Computed values

crystal & system & method & remark & energy change from the bare film (per H2O taken up, negative if favorable) [eV] \\
\hline
unsupported (001) nanosheet comprising 6 cationic layers of t-Hf₀.₅Zr₀.₅O₂ (P42/nmc) & indexed with a = 3.6 Å, b = 3.6 Å, c = 5.2 Å, alternating Hf/Zr layers, coverage of 2 H₂O per 26 Å² surface cell on each side & HSE06 on r2SCAN+rVV10 geometries & the same calculation in r2SCAN+rVV10 missed its lab check; the bare film is only metastable; it may have no barrier to the lower form; only metastable & -1.090 \\